Computed values

Task: estimate the DFT-PBEsol result for trirutile Ta₂VO₆ (remark: not the ground state; doubtful: the moment doesn't fit the electron count, so bands are partly filled on this k-mesh).
Answer: largest atomic spin magnetic moment 1.940 μ_B

Task: estimate the r²SCANh result for neutral Vac_Cs (next to 7 Au) in Cs₄Au₃Ag (#25) (32-atom simulation cell).
Answer: largest atomic spin magnetic moment 0.069 μ_B

Q: What does N12 give for the (110) surface of MnGa₂O₄ (#12) (thickness t = 8.6 Å) (remark: not the ground state)?
A: The largest atomic spin magnetic moment is 4.410 μ_B.

Task: estimate the WC result for a slab cut parallel to the (001) plane of GdP (≈8 Å thick, Gd → La substitution at the outermost Gd sites).
Answer: largest atomic spin magnetic moment 6.952 μ_B

Q: What does DFT-HSE06 give for Sc₅RhIn₄ (#123)?
A: The largest atomic spin magnetic moment is 0.450 μ_B.

Q: What does SCAN+rVV10 give for Zn_In in delafossite AgInO₂ (1 out of 7)?
A: The largest atomic spin magnetic moment is 0.088 μ_B.

Q: What does DFT-PBEsol give for the (101̄0) surface of CsNiI₃ (#194) (thickness t = 13.7 Å) (remark: not the ground state)?
A: The largest atomic spin magnetic moment is 1.236 μ_B.

Q: What does r²SCAN+rVV10 give for Br_O (4-fold site) in 6H-Ba₄Ta₂O₉ (#176) (1 out of 18) (remark: doubtful: differences from other cells or methods may come from unequal k-meshes, smearings or other settings)?
A: The largest atomic spin magnetic moment is 0.281 μ_B.